Simulation summary

[PBE0-D3(BJ) on r2SCAN+rVV10 geometries] SiO2 with an amorphous structure, one Cl2 molecule, at one cell's bottleneck, in a ring of 8 Si and 8 O atoms, centred 2.08 Å from the nearest atom of the undisturbed glass, closest contact Cl to O 2.78 Å (remark: not checked against measurements; a learned potential made the glass): activation energy for permeation, from the gas phase to the top of the easiest path through the glass = 1.27 eV, percolation barrier for diffusion through the glass, measured from the deepest site = 1.64 eV